Calculated properties

With HSE06 ΔSCF on r²SCAN+rVV10 geometries, we obtain for a C atom (in C2H6In; bonded to 3 H and In; one of 2 alike) of reacted InMe3 (split into C2H6In (on O) and CH3 (on Si)) on dried amorphous SiO2, with strained, exposed Si and 1.4 free OH per nm² (coverage 0.69 per nm²) (remark: its lab check passed, but had no case like this; one small patch, and a learned potential made the glass; the surface is metastable, as it has a lower form; other products may be lower) a C 1s core-level binding energy (CLBE, from the surface's pre-adsorption vacuum level, aligned to one measured peak) of 289.73 eV.
With HSE06 ΔSCF on r²SCAN+rVV10 geometries, we obtain for a C atom (in C8H24N4Zr; bonded to 3 H and N; one of 8 alike) of reacted Zr(NMe2)4 (split into C6H18ClN3Zr (with Cl from the slab, with no bond to the surface) and C2H6N (on Si)) on Cl-terminated Si(100)-(2×1) (one Cl per dimer atom) (adsorbate coverage of 0.85 per nm²) (remark: its lab check passed, but had no case like this; other products may be lower) a C 1s core-level binding energy (CLBE, from the surface's pre-adsorption vacuum level, aligned to one measured peak) of 291.01 eV.